Computed values

Calculations on Ca7Ta16TeO48 (I-42m) (gap: HSE06, wavelength: 589, thickness: 500) with r²SCAN with independent particles and HSE06's gap yield an absorption coefficient at 589 nm of 0.92 per μm, a limiting solar efficiency of a film 500 nm thick of 10.7 % and an electronic permittivity by independent particles of 4.74.